[harmonic transition-state theory on rev-vdW-DF2] the reaction Ru(acac)2(CO)2* → Ru(acac)2(CO)* + CO* on Ru(0001) precovered with 1.9 acac per nm², 1.59 nm² cell, acac: acetylacetonate (remark: this method missed its lab check on clean surfaces' barriers; the saddle has no imaginary mode on a rigid slab; any barrier to entering the layer is left out; may be too fast, as any rise to the separated fragments isn't counted): log10 of the probability of reaction per impinging gas molecule at 300 °C, provided the layer does not block it = 0.0
[harmonic transition-state theory on rev-vdW-DF2] HBr(ads) → Br(ads) + H(ads) on Mo(110) at 8.0 nm⁻² N precoverage, slab area 1.12 × 10⁻¹⁴ cm² per cell (remark: this method missed its lab check on clean surfaces' barriers; the layer rearranges into a higher form than its reference, and a lower one may exist; the barrier may be far too high, as the top wasn't joined to the reactant; any barrier to entering the layer is left out; no saddle, as the path falls straight to the products): log10 of the probability of reaction per impinging gas molecule at 300 °C, provided the layer does not block it = -3.1
[harmonic transition-state theory on r²SCAN+rVV10//rev-vdW-DF2] reaction Rh(acac)(cod)* → Rh(CH3C(O)CHC(CH2)O)(cod)* + H* on Rh(111) precovered with 10.2 H per nm², 1.57 nm² cell, acac: acetylacetonate, cod: 1,5-cyclooctadiene (remark: the same calculation in rev-vdW-DF2 missed its lab check on clean surfaces' barriers; any barrier to entering the layer is left out; the slab's lower magnetic state isn't used; may be too fast, as any rise to the separated fragments isn't counted): log10 of the probability of reaction per impinging gas molecule at 300 °C, provided the layer does not block it = 0.0